Within LDA, the (100) surface of LaNi2P2 (space group I4/mmm) (5.9 Å film) is found to have an average DOS within approximately ±0.2 eV of the Fermi level of 0.826 states/eV per atom. The (11-20) surface of NiCu (space group P-6m2) (7.4 Å film) was studied in PBEsol (remark: doubtful), where its average DOS within approximately ±0.2 eV of the Fermi level equals 0.954 states/eV per atom and its spin polarization near EF equals -55.86 %. A (010) thin film of RhSi (rhodium silicide) (roughly 9 Å in thickness, outermost Rh sites occupied by Ir) was studied in PBE, where its average DOS within approximately ±0.2 eV of the Fermi level equals 0.293 states/eV per atom. Within PBEsol, a (110) thin film of ordered Ta0.25Nb0.75 (roughly 12 Å in thickness, outermost Nb sites occupied by Ag) is found to have an average DOS within approximately ±0.2 eV of the Fermi level of 0.991 states/eV per atom. The (10-10) surface of In3AsSb2 (space group P-3m1) (10.6 Å film) was studied in PBEsol (remark: doubtful), where its average DOS within approximately ±0.2 eV of the Fermi level equals 0.416 states/eV per atom. The (100) surface of Zn2Al5 (space group C2/m) (4.7 Å film) was studied in PBE, where its average DOS within approximately ±0.2 eV of the Fermi level equals 0.427 states/eV per atom. Within r2SCAN, a (0001) thin film of Ti (titanium) (roughly 12 Å in thickness, outermost Ti sites occupied by Ta) is found to have an average DOS within approximately ±0.2 eV of the Fermi level of 1.501 states/eV per atom. Within LDA, a (100) slab of orthorhombic ordered W0.5Mo0.5N (space group Imm2) (thickness t = 7.1 Å) is found to have an average DOS within approximately ±0.2 eV of the Fermi level of 0.647 states/eV per atom.